DFT results

CsTl₂PuCl₆ (P2₁/c)
functional: r²SCAN+U
mean Bader charge (Cs): 0.89 e
mean Bader charge (Tl): 0.76 e
mean Bader charge (Pu): 2.06 e
mean Bader charge (Cl): -0.75 e

Ca₂SiO₄ (C2/c)
functional: r²SCAN
mean Bader charge (Ca): 1.61 e
mean Bader charge (Si): 3.30 e
mean Bader charge (O): -1.63 e